Computed values

## platinum silicide in R-3m, rhombohedral
r²SCAN results
total DOS at the Fermi energy calculated with SOC: 0.28 per eV per atom
atomization energy per atom with SOC: 5.51 eV per atom

## HfZr2P2 in P4/mbm
r²SCAN results
density of states at the Fermi level: 0.26 per eV per atom

## VMoAl in Cmcm, orthorhombic
r²SCAN results
formation energy per atom: -0.24 eV per atom

## CaLaY<sub>2</sub> in P4mm, tetragonal
r²SCAN results
average volume per atom: 37.0 Å3/atom

## CdHCl in P2<sub>1</sub>/c, monoclinic
HSE results
computed bandgap energy: 2.48 eV

## La<sub>2</sub>FeRu<sub>2</sub> in Immm, orthorhombic
r²SCAN results
net magnetization: 0.00 μB per atom

## V2MoCr8 in C2/m
r²SCAN results
C<sub>46</sub>: 1.3 GPa

## Mn2Fe4Ge2C in Fmmm
r²SCAN results
orbital-resolved DOS at E<sub>F</sub> for Mn 3d (eV⁻¹ per Mn atom): 0.48
orbital-resolved DOS at E<sub>F</sub> for Fe 3d (eV⁻¹ per Fe atom): 0.47
orbital-resolved DOS at E<sub>F</sub> for Ge 4s (eV⁻¹ per Ge atom): 0.016
orbital-resolved DOS at E<sub>F</sub> for Ge 4p (eV⁻¹ per Ge atom): 0.17
orbital-resolved DOS at E<sub>F</sub> for C 2p (eV⁻¹ per C atom): 0.12